DFT results

Pt1 Ta2 [I4/mcm], (100) slab, thickness t = 12.7 Å by LDA → work function 3.82 eV
Ag1 Au1 Mg1 Sr1 [R3m], (11-20) slab, thickness t = 7.0 Å by r2SCAN → work function 3.42 eV
Ge1 Hg1 Se1 [P2_1/m], (100) slab, thickness t = 15.7 Å by HSE06 (remark: doubtful) → work function 4.11 eV
PbFCl-type NdSF, (001) slab, thickness t = 13.6 Å by PBEsol (remark: doubtful: the run may have ended in a false, metastable or unconverged electronic or spin state) → work function 5.63 eV